1. Si₀.₅Ge₀.₅(100)-(2×1) with one H on each dimer atom, then O added at 6.5 per nm², recoil ejection of SiHO2 from the surface, kick along the outward normal to the group SiHO2 as a whole with ligands that it shared with its neighbours, which has 1 Si-O, 1 O-Ge and 1 O-Si bonds to the surface and whose Si lies 1.21 Å below the highest atom, 1.22 nm² cell at 0 K: DFT-r2SCAN mean Bader charge on the bonded O neighbors before the kick -1.64 e